DFT results

Within PBEsol, AlFeCrHf in F-43m is found to have a max. atomic spin moment m_s of 2.535 μ_B. Within SevenNet-0 (machine-learned potential), Al5Cu4Co in C2/m is found to have a G_Hill of 34.28 GPa, a VRH Young's modulus of 92.92 GPa, a ν_H of 0.355, a longitudinal wave velocity of the polycrystalline aggregate of 5.294 km s⁻¹, an isotropic aggregate V_S of 2.508 km s⁻¹ and a Debye temperature from elastic constants of 351.5 K. Within HSE06, a (101)-oriented Al2CuNi3 surface in P4/mmm (film thickness 8.2 Å) is found to have a computed VBM–CBM gap of 0.0 eV. The (11-20) surface of SrAuP in P-6m2 (6.4 Å film) was studied in PBEsol, where its E_vac − E_F equals 3.8 eV. The (100) surface of Mg2AgAlSe4 in I-42m (14.9 Å film) was studied in HSEsol, where its ionisation energy equals 6.5 eV. Within r²SCAN, a neutral Fe vacancy (14-fold site) in Ti3Fe4Ga in P4/mmm (32-atom cell) (remark: doubtful: a label or description may not fit the structure that was computed) is found to have a density of states within about 0.4 eV of the Fermi energy of 0.622 states/eV per atom. Within PBEsol, the (110) surface of half-Heusler TiNiGe in F-43m (9.9 Å film) is found to have a γ_surf of 2.4 J m-2. Within HSE06, V2Lu2SeO7 in P1 (close dopant pair) is found to have a computed widest DOS gap near the Fermi level E_F of 2.535 eV, a computed energy gap between occupied and unoccupied states of 2.535 eV, a net magnetic moment of the simulation cell (spin only) of 2 μ_B, a max. atomic spin moment m_s of 0.781 μ_B and an E_int of the pair (< 0 for attraction) of -2.585 eV. S(Cl) (site 3 of 3) in Zn2Cl3Br in Pmm2 (site fraction 1/12) was studied in r2SCAN+D3(BJ), where its net magnetic moment of the simulation cell (spin only) equals 1 μ_B and its max. atomic spin moment m_s equals 0.604 μ_B. The (110) surface of La2O in P4/mmm (10.2 Å film) was studied in PBEsol, where its E_vac − E_F equals 2.5 eV. Sn(Mg) (12-fold site) in Al2Mg6Ba in P4/mmm (site fraction 1/48) was studied in LDA, where its density of states within about 0.4 eV of the Fermi energy equals 0.450 states/eV per atom. Ag4Pd5Pt in P4/mmm was studied in r²SCAN, where its computed VBM–CBM gap equals 0.0 eV.